V_O–2H complex near the o-HfO₂(100)/a-SiO₂ interface, at a depth of 0.3 Å in orthorhombic HfO₂, measured from interface 1
functional: r2SCAN
remark: one site in one model; not checked against measurements
binding energy against dissociation into 2 free H atoms (positive = bound), with charge 0 conserved: 5.10 eV
binding energy (positive if bound) relative to 2 free H atoms (Fermi level at the CBM of orthorhombic HfO2): 3.86 eV